crystal & symmetry & theory & remark & net magnetic moment μ [μB per atom] \\
\hline
NbSn$_{2}$ & Fddd, no. 70 & GGA-PBEsol & - & 0.00 \\
Ti$_{6}$InSb & Pm$\bar{3}$, no. 200 & GGA-PBEsol & - & 0.00 \\
titanium aluminum carbide 312 & P6$_{3}$/mmc, no. 194 & r2SCAN+rVV10 & - & 0.00 \\
CoGaGe$_{2}$ & Cmcm, no. 63 & r²SCAN & - & 0.00 \\
Mo$_{2}$CuAl$_{5}$ & P4/mmm, no. 123 & r²SCAN & - & 0.00 \\
Zr3InC2 & P63/mmc & r²SCAN & - & 0.00 \\
delta-TaN & Fm-3m & r²SCAN & - & 0.00 \\
Zn2PN3 & Cmc21 & r²SCAN & - & 0.00 \\
BeZnGe$_{2}$As$_{4}$ & I$\bar{4}$2m, no. 121 & r²SCAN & - & 0.00 \\
ordered TiGe$_{0.25}$Si$_{1.75}$ & I2$_{1}$2$_{1}$2$_{1}$, no. 24 & r²SCAN & - & 0.00 \\
Pr$_{2}$InH$_{2}$ & I4/mmm, no. 139 & r²SCAN & 4f moments left out & 0.00 \\
Ti$_{2}$CuGa & P4/mmm, no. 123 & r²SCAN & the magnetic order is undecided & 0.45 \\
dinickel boride & I4/mcm, no. 140 & r²SCAN & - & 0.00 \\
Ti$_{4}$ZnGa$_{3}$ & Fmmm, no. 69 & r²SCAN & - & 0.00 \\
Zr2GeTe & P63/mmc & r²SCAN & - & 0.00 \\
pyrochlore KOs$_{2}$O$_{6}$ & - & r²SCAN & - & 0.00 \\